Calculated properties

According to mBJ, MgS (magnesium sulphide) (#156) has an electron band mass of 0.34 m0.

At the r2SCAN level, Ga4SnS7 (#7) (+1% biaxial strain in the (001) plane) shows a mh* (harmonic average over directions) of 1.574 m0, a strain energy per atom of 0.964 meV atom⁻¹ and an average in-plane normal stress (+ tensile, − compressive) of 0.825 GPa.

At the HSE06 level, Na3SiTe3 (#12) shows a calculated Eg of 2.32 eV.

According to WC, Zr3Ir2RhAl3 (P-62m) has an electronic DOS in a window of about ±0.2 eV centered on the Fermi energy of 0.545 states/eV per atom.

At the PBEsol level, Zr5Si2C3 (R-3m) shows a bulk modulus K of 172 GPa.

According to r2SCAN, Ag2Au2Ti7Zr (#107) (+0.75% biaxial strain in the (001) plane) has an atomic volume of 17.7 A^3/atom.

At the HSEsol level, CuCo2Ti3 (#123) (+2.25% shear strain between [001] and [100]) shows a calculated Eg of 0.00 eV.

According to SevenNet-0 (machine-learned potential), PtCeSi (#109) (at 1.5 GPa) has an atomic volume of 20.7 A^3/atom.

At the rev-vdW-DF2 level, Si7C6Ge (#160) shows a formation enthalpy of -0.10 eV/atom.

At the r2SCAN+D3(BJ) level, Pt2HfS6 (#12) shows a formation enthalpy of -0.91 eV/atom.

According to SevenNet-l3i5 (machine-learned potential), Ta5Sb (#10) (remark: doubtful: it relaxed to a cell whose proportions differ from the given one's by over 8%) has an atomic volume of 18.7 A^3/atom.

According to LDA, In4Ag4Se5S3 (#1) (+1% biaxial strain in the (001) plane) has a calculated lowest direct band-gap energy E_dir of 0.190 eV.